Calculated properties

HSE06 predicts that the (1 1 0) surface of Pd5Ni intermetallic (P4/mmm) (3.8 Å film) has a calculated band gap Eg of 0.0 eV. LDA (VWN) predicts that Na2MnH6 (sodium manganese hydride) (Fm-3m) has a calculated band gap Eg of 1.4 eV. HSE06 predicts that the (1 1 0) surface of FePt4Pd intermetallic (P4/mmm) (5.8 Å film) has a calculated band gap Eg of 0.0 eV. r2SCAN predicts that CaPb4Te4Se (I4/m) has a calculated band gap Eg of 1.5 eV. HSE06 predicts that the (1 1 0) surface of Y4ZnAl3 intermetallic (P4/mmm) (5.0 Å film) has a calculated band gap Eg of 0.0 eV. DD-r2SCANH predicts that ordered Na0.75Li0.25O (Amm2) has a calculated band gap Eg of 6.8 eV. HSE06+D3 gives MgPSe3 (R-3) a calculated band gap Eg of 3.1 eV. HSE12s predicts that Hf4NbS10 (hafnium niobium sulfide) (C2/m) has a calculated band gap Eg of 0.0 eV.